Computed values

With HSE06, we obtain for double perovskite Ba<sub>2</sub>ScNbO<sub>6</sub> a calculated electronic band gap of 4.25 eV. With r²SCAN, we obtain for UPd5Al2 in I4/mmm (remark: the magnetic order is undecided) a net magnetic moment μ of 0.32 μB/atom.